Simulation summary

With r2SCAN, we obtain for BeWO4 (space group P2/c) a density of 6.78 g/cm³, an energy above competing phases of 138 meV/atom and a cohesive energy of 6.25 eV/atom.